Ru(0001) (clean surface), reaction Hf(NMe2)4 → C8H23HfN4* + H* (by C-H scission; Hf(NMe2)4 = tetrakis(dimethylamido)hafnium) at a full inhibitor layer of methoxytrimethylsilane (bound by SiMe3(OMe) → SiC4H11O* + ½ H2; 2.5 per nm²), simulation cell cross-section 1.57 nm²
functional: r2SCAN+rVV10
remark: not checked against measurements
TS energy relative to separated reactants: 0.18 eV
barrier height measured from the adsorbed state: 0.91 eV
shift of the transition-state energy by the inhibitor, inhibited less uninhibited surface, each at its best site: 3.75 eV
energy of the adsorbed products relative to the separated reactants: -0.44 eV

ZnGaInO4 (P2/m, #10), vacancy on the gallium sublattice (V_Ga), cation-ordered structure, total magnetic moment 1 μB for q = 0 and 0 μB for q = -1
functional: DFT-r2SCAN
remark: one charge is never the lowest (negative U); the same atoms are lower as another defect; the spin is unsure; the carrier changes its orbital on the way; from an extrapolated curve; such barriers missed their lab check, and real ones can be far lower
classical barrier to hole trapping by the defect in charge state -1, from configuration-coordinate curves: 0.00 eV

Ru atom dissolved interstitially in amorphous W4N, relaxed from the largest voids, site-averaged
functional: PBEsol on r2SCAN geometries
remark: the same calculation in r2SCAN missed its lab check; a learned potential made the glass; other atoms move most in some hops; single hops understate the barrier to diffusion
Em of the easiest single hop: 1.39 eV
E_sol at the saddle point of the easiest hop, referenced to bulk Ru: 2.30 eV

subsurface interstitial H under the Si-terminated MnP-type RhSi(011) surface, axes b < a < c, 1.3 H atoms/nm², most stable site 2.15 to 4.3 Å deep
functional: rev-vdW-DF2
remark: this method missed its lab check on pure metals
hydrogen absorption energy E_abs referenced to gas-phase 1/2 H2 (negative values are exothermic): 0.63 eV
relative energy (on-surface hydrogen taken as zero): 0.91 eV

bare TiN(100) versus amorphous Si3N4 with 4.3 NH2 and 4.3 NH per nm², initial uptake of RuO4 after the inhibitor pivalic acid (100 Pa; a full layer wherever it stays), precursor at 10 Pa
functional: transition-state theory on optB88-vdW//r2SCAN+rVV10 (no better than guessing on published processes)
remark: r2SCAN+rVV10 missed its lab check on sticking probabilities; first steps on ideal surfaces, not a film's selectivity; one patch of a glass that a learned potential made; the slab has a lower form; this approach missed its lab check on selectivity; uptake on Si3N4 is rough; uptake on TiN(100) is rough
log10 of the uptake rate on TiN(100) over that on Si3N4 at 250 °C: 2.3
log10 of the uptake rate on TiN(100) over that on Si3N4 at 350 °C: 2.0

Si, substitutional indium (In_Si), charge 0, spin 1/2, about Cs symmetry, nucleus: Si with 4 Si at 2.35 to 2.36 Å, 3.71 Å from the atom with the most spin, mean of 2 alike
functional: DFT-HSE06
remark: the cell is far too small for this state; the isotropic part lacks core polarization
²⁹Si A-tensor principal component of least magnitude: -1.12 MHz
²⁹Si hyperfine parameter A2 (principal values ordered by magnitude): -1.41 MHz
²⁹Si principal hyperfine coupling constant of largest magnitude: -14.7 MHz

the aqueous oxidation of the Si-Si bond of SiH(OSiH3)(SiH3)-SiH3 (a cluster model of silicon's native oxide) by HO2⁻, 3 further explicit waters, etchant at 1 mol/L, multistep oxidation
functional: ωB97M-V/C-PCM//B3LYP-D4
remark: this method missed its lab check
free energy of activation ΔG_act (25 °C, max. rise from reactants or any prior minimum): 29.5 kJ/mol
log₁₀(k_TST/s⁻¹) per bond (25 °C, [etchant] = 1 M): 7.6

gaseous BMe2(NSi2H6), name: (disilylamino)dimethylborane
functional: ωB97X-D3(BJ)
charge on the B atom from Hirshfeld population analysis (HPA): 0.20 e
Hirshfeld partial charge on each Me ligand: -0.05 e
Hirshfeld charge on the disilylamido ligand: -0.11 e

the gas-phase dissociative electron attachment e⁻ + InHMe2 → InMe2⁻ + H
functional: B2GP-PLYP-D3(BJ)//ωB97X-D3(BJ)
remark: not checked against measurements
thermochemical threshold Eth(0 K): 1.68 eV

the gas-phase reaction MoO2Cl2 + NH3 → MoO2Cl(NH2) + HCl
functional: transition-state theory on r2SCAN-D4//PBE0-D3(BJ)
remark: not checked against measurements; the barrier from the reactants' complex may be much higher
log10 k_eff (s⁻¹) per molecule at 100 Pa co-reactant pressure and 200 °C: -4.0
log10 k_eff (s⁻¹) per molecule at 100 Pa co-reactant pressure and 300 °C: -2.8
log10 k_eff (s⁻¹) per molecule at 100 Pa co-reactant pressure and 400 °C: -1.9

wurtzite ZnO with Ca on 41.7% of the cation sites, stress-free, one quasi-random Zn28Ca20O48 cell, single domain
functional: r2SCAN+rVV10
clamped-ion piezoelectric coefficient e33: -0.39 C m⁻²
internal-strain contribution to the piezoelectric constant e33: 2.73 C m⁻²
clamped-ion elastic modulus C33: 212 GPa

α-cristobalite SiO2(101) with 4.9 Si-H per nm², etch step (*O)3SiH + HF(g) + NH3(g) → (*O)2SiHF + *OH + NH3(g) (HF breaking the Si-O back bond, with NH3 as the proton's relay), supercell cross-section 1.63 nm²
functional: HSE06-D3(BJ)//r2SCAN+rVV10 with a CCSD(T) cluster correction
remark: r2SCAN+rVV10 missed its lab check on barriers; a better way to the gas may need less; a higher saddle may lie on the way; the saddle covers only a later part of the step
overall Ea (max. rise from any state to a later one, incl. desorption): 0.95 eV

bond scission of adsorbed CH3CH(CH3)O that gives CH3C(CH3)O* and H* on iridium (111)
functional: harmonic transition-state theory on optB88-vdW//rev-vdW-DF2
remark: the same calculation in rev-vdW-DF2 missed its lab check on barriers
log10 kf(200 °C) in s⁻¹: 11.7
log10 kf(300 °C) in s⁻¹: 11.9
log10 kf(400 °C) in s⁻¹: 12.1
log10 of the reverse rate constant in s⁻¹ at 300 °C, per site at unit coverages: 9.7

gas-phase protolysis Rh(Me-amd)(CO)2 + HI → RhI(CO)2 + HMe-amd, HMe-amd: N,N'-dimethylacetamidine, Me-amd: N,N'-dimethylacetamidinate
functional: ωB97X-D3(BJ)
length of the first reactant's rhodium–nitrogen bond undergoing reaction: 2.07 Å
Mayer bond order (MBO) of the reactive Rh–N bond in the first reactant: 0.93
Rh partial charge in the first reactant (Hirshfeld scheme): 0.22 e
R_H–I (reacting bond in reactant 2): 1.61 Å
Mayer bond index for the H-I bond that reacts in the second reactant: 0.99

unsupported (112) nanosheet comprising 7 cationic layers of t-Hf0.5Zr0.5O2 (P42/nmc), indices based on a 3.6 × 3.6 × 5.2 Å unit cell, layered Hf/Zr ordering, bare surfaces
functional: r2SCAN on r2SCAN+rVV10 geometries
remark: not checked against measurements; the film left that phase as it relaxed, and what it became depends on the search
slab energy in excess of the bulk crystal divided by the total area of both surfaces: 1.630 J m⁻²
relative energy with the bulk monoclinic (P21/c) phase set to zero: 647.0 meV per cation
absolute electrostatic potential energy difference between the vacuum regions on either side of the slab: 0.01 eV

hydrogenated amorphous carbon with 36 atomic percent hydrogen (simulated as C96H54), one CO2 molecule, lowest-energy interstitial site of one cell, centre 2.05 Å from the nearest pristine host atom, shortest contact with the host O···H 2.27 Å, static configuration
functional: r2SCAN+rVV10
remark: the glass is a bond-switching model; for the intact gas, which may also react with the glass
7th highest harmonic vibrational wavenumber of the guest in the rigid glass: 160 cm⁻¹
8th highest harmonic vibrational wavenumber of the guest in the rigid glass: 150 cm⁻¹
9th highest harmonic vibrational wavenumber of the guest in the rigid glass: 80 cm⁻¹

aqueous cleavage of the Si-O bond of Si(OH)2F-OSi(OH)3 (a cluster model of SiO2) by water (helped by acetic acid), 3 added explicit waters, c(etchant) = 1 mol/L, along the associative path
functional: PBE0-D3(BJ)/SMD//B3LYP-D4
remark: this method missed its lab check
free energy of activation ΔG_act (25 °C, max. rise from reactants or any prior minimum): 59.0 kJ/mol
log₁₀(k_TST/s⁻¹) per bond (25 °C, [etchant] = 1 M): 2.5

polar Pca2₁ phase of HfO2 with 3.12 cat.% V and N on 1.56% of anion sites, relaxed lattice parameters and positions (zero stress), one Hf31VO63N SQS, no configurational averaging
functional: DFT-HSE06
⟨ε^S⟩, static relative permittivity: 21.6
static k value along the long a-axis at fixed strain: 19.0
clamped static relative permittivity along b: 23.2
polar-axis (c) static dielectric constant, strain-clamped: 22.8

reaction [As(OH)3] + C3H4O4 ⇌ [As(C3H3O4)(OH)2] + H2O in aqueous solution, ligand, in any protonation state: malonate
functional: r2SCAN-D4/SMD//B3LYP-D4 with 12 explicit outer waters
remark: not checked against measurements, and ωB97M-V/SMD's mean absolute error on binding constants is 1.8 log units; a structure keeps a stray imaginary mode
decimal logarithm of the equilibrium constant K at 25 °C: -2.7

reaction Ta((CH3)3CN)(N(CH3)2)3(g) + 3 [Al(CH3)2Cl]2(g) → Al3Ta(s) + 3 Al(CH3)Cl2(g) + CH3C(CH2)CH3(g) + 3 CH3NCH2(g) + 3/2 C2H4(g) + HCN(g) + 2 H2(g) + 5 CH4(g)
functional: RPBE//rev-vdW-DF2
remark: this method missed its lab check, putting depositions too far uphill
electronic reaction energy ΔEr: 6.34 eV
thermodynamic driving force as ΔG of reaction at 200 °C, each gas at 1 bar: -2.65 eV
thermodynamic driving force as ΔG of reaction at 300 °C, each gas at 1 bar: -4.32 eV
thermodynamic driving force as ΔG of reaction at 400 °C, each gas at 1 bar: -5.97 eV

GaAs(110) + 5.9 Cl/nm² (adsorbed on the bare surface), reaction HCl(g) → Cl(surface) + 1/2 H2(g), 1.35 nm^2 surface supercell
functional: RPBE//r2SCAN+rVV10
remark: r2SCAN+rVV10 missed its lab check on metals; a rebuilt layer, which a real surface needn't reach
coverage-averaged reaction energy, 0 → this coverage: -0.64 eV

monoclinic HfO2, interstitial palladium atom (Pd_i)
functional: DD-RSH-CAM
remark: this charge state isn't settled
closest palladium–oxygen distance, charge state +4: 1.92 Å
closest palladium–oxygen distance, charge state +3: 1.95 Å
closest palladium–oxygen distance, charge state +2: 1.97 Å
closest palladium–oxygen distance, charge state +1: 2.09 Å
closest palladium–oxygen distance, charge state 0: 2.08 Å
closest palladium–oxygen distance, charge state -2: 2.13 Å

single Ag adatom on suspended graphene with a Stone–Wales (55-77) defect
functional: HSE06+rVV10 on r2SCAN+rVV10 geometries
remark: not checked against measurements; the atom heals the defect
trans-sheet penetration energy barrier measured from the as-landed position: 6.14 eV

MoF6 adsorbed on bare rutile TiO2(110), coverage 0.87 per nm², reacted: split into MoOF4 (with O from the surface, on O and Ti) and 2 × F (on Ti), 2 Mo-F bonds opened
functional: HSE06-D3//r2SCAN+rVV10
remark: not checked against measurements; depends on the slab's thickness; other products may be lower
reactive chemisorption energy, gas-phase reference (negative = exothermic): -2.66 eV